DFT results

We ran PBE0@PBE on the NaBiF4 (11-20) surface in R-3m (4.1 Å thick film) and found that its ionization potential is 8.48 eV.